{"compound": "Zn₂BeTe₃", "space_group": "P3m1", "system": "(11-20) face, 4.2 Å thin film", "method": "r2SCAN meta-GGA", "VBM depth below vacuum [eV]": 5.75}
{"compound": "GaTiHfSi₂", "space_group": "Cm", "method": "r2SCAN meta-GGA", "D(E) averaged from about 0.4 eV below to about 0.4 eV above E_F [states/eV per atom]": 0.460, "energy of mixing ΔE_mix (reference states: Hf₂GaSi₂ and Ti₂GaSi₂, both in space group Immm) [meV atom⁻¹]": 11.99}
{"compound": "Ga₂InCa₅", "space_group": "Fmmm", "system": "V_{Ca}⁰ (14-fold site), vs. pure elements, 32 atoms/cell", "method": "SevenNet-0 (machine-learned potential)", "E_f [eV]": 1.05}
{"compound": "AgMgCl₃", "space_group": "P-31m", "system": "(10-10) face, 22.7 Å thin film", "method": "N12", "VBM depth below vacuum [eV]": 7.25}
{"compound": "Au₄Ca₅Ge", "space_group": "P4/mmm", "method": "GGA-PBEsol", "lowest optical-branch frequency at the BZ center (negative for an imaginary mode) [cm-1]": 34.90}
{"compound": "Nb3Mo3Si2", "space_group": "R32", "method": "HSE06 hybrid DFT", "D(E) averaged from about 0.4 eV below to about 0.4 eV above E_F [states/eV per atom]": 0.301}
{"compound": "IrBaSbO₆", "space_group": "P312", "system": "Hᵢ⁰, 27-atom host supercell", "method": "r2SCAN+D3(BJ)-ATM", "total magnetization of the cell [Bohr magnetons]": 5, "maximum local spin moment [Bohr magnetons]": 0.928}
{"compound": "NbTi₃C₂N₂", "space_group": "R3m", "system": "P_{C} (next to 6 Ti), 1 of 8 replaced", "method": "r2SCAN meta-GGA", "D(E) averaged from about 0.4 eV below to about 0.4 eV above E_F [states/eV per atom]": 0.361}
{"compound": "Ga₂Se₅", "space_group": "I4/m", "system": "Sn_{Ga}, 1 of 8 replaced", "method": "r2SCAN meta-GGA", "ΔE_sub [eV]": 1.60}
{"compound": "Ba2S5O", "space_group": "C2", "method": "r2SCAN meta-GGA", "remark": "doubtful: it relaxed to a cell whose proportions differ from the given one's by over 8%", "formation energy per atom [eV atom⁻¹]": -1.22}
{"compound": "PdK₅O₂Br", "space_group": "P4/mmm", "system": "Kᵢ⁰, 36-atom host supercell", "method": "DFT-LDA", "remark": "doubtful", "total magnetization of the cell [Bohr magnetons]": 0.230, "maximum local spin moment [Bohr magnetons]": 0.017}
{"compound": "Ta₃Ti₃C₄Si₂", "space_group": "P-3m1", "system": "Ti_{Ta}⁰ (3-fold site), 48-atom host supercell", "method": "GGA-PBEsol", "D(E) averaged from about 0.4 eV below to about 0.4 eV above E_F [states/eV per atom]": 0.326}